Within DFT (PBE), rock-salt CaO [Fm-3m] is found to have a cell parameter a of 4.831 angstrom, a calculated density of 3.304 g cm⁻³, a nearest-neighbor distance averaged over all atoms of 2.415 angstrom and a shortest nearest-neighbor distance of 2.415 angstrom. In the lab, it shows a = 4.8 Å (cF8) and a density of 3.4 g/cm³ (298 K).